{"compound": "MgRhZnGa", "space_group": "F-43m", "method": "PET-OMAD-S (machine-learned potential)", "C11 [GPa]": 108.8, "C12 [GPa]": 117.5, "C44 [GPa]": 67.58}
{"compound": "AuNiO2", "space_group": "P63/mmc", "system": "fixed AuRhO2 cell", "method": "HSE06 hybrid DFT", "calculated E_g [eV]": 0.00}